Computed values

Na₈Ga₂O₇ [P2₁/c, no. 14], small hole polaron by r2SCAN -> self-trapping energy 0.78 eV, level energy relative to the VBM (E − E_VBM) 2.06 eV, distortion energy E_dist 1.28 eV
MgB₄ [Pnma, no. 62], small hole polaron by r2SCAN (remark: no self-trapped carrier was found) -> self-trapping energy 0.00 eV
CoGeTe [Pbca], self-trapped hole by r2SCAN (remark: no self-trapped carrier was found) -> self-trapping energy 0.00 eV
Ga2SbP [I-42d], self-trapped electron by r2SCAN (remark: no self-trapped carrier was found) -> self-trapping energy 0.00 eV
Ag₂GaBO₄ [I-4, no. 82], small hole polaron by r2SCAN -> self-trapping energy 0.61 eV, level energy relative to the VBM (E − E_VBM) 1.40 eV, distortion energy E_dist 0.79 eV, hopping activation energy E_a 0.29 eV
BaZnP₂O₇ [P-1, no. 2], excess electron self-trapped as a small polaron by r2SCAN -> self-trapping energy 0.44 eV, energy level below the conduction band minimum 2.47 eV, distortion energy E_dist 2.03 eV, hopping activation energy E_a 0.44 eV
GaAl₂Sb₃ [Cc, no. 9], small hole polaron by r²SCAN+rVV10 (remark: no self-trapped carrier was found) -> self-trapping energy 0.00 eV
BaCO3 [Pmmn], self-trapped electron by r2SCAN -> self-trapping energy 1.50 eV, energy level below the conduction band minimum 3.90 eV, distortion energy E_dist 2.40 eV, hopping activation energy E_a 0.78 eV